Calculated properties

We ran DFT-PBEsol on a (001) film of SrPtIn (about 14 Å thick (on the ordered crystal's own axes), with Cu for the outermost Pt) and found that its electronic DOS in a window of about ±0.2 eV centered on the Fermi energy is 0.556 states/eV per atom.
We ran vdW-DF2 on Sc substituting for Sn in A15 V3Sn (Pm-3n) (1 in 8) and found that its electronic DOS in a window of about ±0.4 eV centered on the Fermi energy is 1.357 states/eV per atom.
We ran DFT (LDA) on a neutral Ti-on-Ge antisite in TiIrCoGe (I-4m2) (32-atom simulation cell, with respect to the elemental phases) (remark: doubtful: it includes the strain energy of another functional's geometry) and found that its ΔEf is -0.15 eV.
When the (010) facet of YbH2O2Cl (P21/m) (5.3 Å slab) is calculated with DFT (r2SCAN) (remark: doubtful: the average over energy may be far from the value at the Fermi level itself, and can even change the other way), the electronic DOS in a window of about ±0.2 eV centered on the Fermi energy is 2.092 states/eV per atom.
When NiSbO2 (C2221) is calculated with TM, the electronic DOS in a window of about ±0.2 eV centered on the Fermi energy is 0.145 states/eV per atom, the spin polarization near the Fermi level is -63.63 % and the maximum atom-resolved spin moment is 0.961 Bohr magnetons.
We ran PET-MAD-S 1.6 (machine-learned potential) on the (100) facet of TiIr2Ga (I4/mmm) (8.1 Å slab) and found that its specific surface energy is 2.44 J/m^2.
We ran hybrid DFT (HSE06) on Y3GeTe2 (Immm) and found that its electronic DOS in a window of about ±0.2 eV centered on the Fermi energy is 0.284 states/eV per atom.
We ran r2SCAN+D3(BJ) on substitutional Te on the S site (5-fold site) in Na2GeS3 (P21/c) (substituted fraction x = 1/12) and found that its ΔE_sub is 1.03 eV.
We ran DFT-PBEsol on Li4Tl2Al2Se5S3 (P1) and found that its hole conductivity effective mass (directional harmonic mean) is 0.589 m₀ and its enthalpy of mixing ΔH_mix from the I-4 end members Li2TlAlSe4 and Li2TlAlS4 is 2.188 meV atom⁻¹.
When the (110) facet of Hf2NbGa (P4/mmm) (7.3 Å slab) is calculated with HISS, the electronic DOS in a window of about ±0.2 eV centered on the Fermi energy is 0.740 states/eV per atom.
When a neutral Ga-on-Sc antisite (site 1 of 2) in Y3Sc2GaN6 (Cm) (36-atom simulation cell, with respect to the elemental phases) is calculated with DFT-PBEsol, the ΔEf is 4.19 eV.
When substitutional Pb on the Fe site in Heusler FeCo2Ge (Fm-3m) (substituted fraction x = 1/8) is calculated with PET-OMat-S (machine-learned potential), the ΔE_sub is 2.98 eV.
We ran DFT-PBEsol on the (010) surface of PtGeSb (P21/c) (12.9 Å film) and found that its electronic DOS in a window of about ±0.2 eV centered on the Fermi energy is 0.339 states/eV per atom.
We ran r2SCAN+SOC on the (100) facet of Sn3Sb2As (I4/mmm) (8.5 Å slab) and found that its theoretical energy gap is 0.00 eV.
We ran MACE-MPA-0 (machine-learned potential) on Zr4InGeN2 (P-6m2) and found that its bulk modulus is 146 GPa.
We ran hybrid DFT (HSE06) on the (110) facet of BaMg3 (Fm-3m) (11.0 Å slab) and found that its WF is 2.43 eV.
We ran DFT (r2SCAN) on the (100) facet of BaIr2BAs (I4mm) (11.9 Å slab) and found that its electronic DOS in a window of about ±0.2 eV centered on the Fermi energy is 0.330 states/eV per atom.
When substitutional Hf on the Ti site (site 1 of 3) in Li3Ti4O8 (C2/m) (25% Hf doping) is calculated with DFT (r2SCAN), the electronic DOS in a window of about ±0.4 eV centered on the Fermi energy is 0.263 states/eV per atom.
When TaCuZn2 (Cmmm) is calculated with hybrid DFT (HSE06), the theoretical energy gap is 0.00 eV.
When La2Pd3Zn6 (P-62m) is calculated with r2SCAN+SOC (remark: doubtful: it includes the strain energy of another functional's geometry), the formation energy is -0.53 eV atom⁻¹.
We ran DFT (r2SCAN) on the neutral Pt vacancy in ScPtPdZn (I-4m2) (32 atoms/cell) and found that its average outward relaxation of the first-neighbor shell around the defect is -0.010 Å and its largest atomic shift in the host crystal is 0.091 Å.
When RuSbAs (P21/c) is calculated with MACE-MPA-0 (machine-learned potential), the lowest zone-center optical phonon frequency (negative if imaginary) is 72.45 cm⁻¹.
We ran DFT (LDA) on a neutral Ca vacancy in CaTcF6 (Fm-3m) (32-atom cell, from the pure elements) and found that its ΔEf is 8.11 eV.
When MgCd3HgSeTe4 (P1) is calculated with DFT (r2SCAN), the formation energy is -0.63 eV atom⁻¹.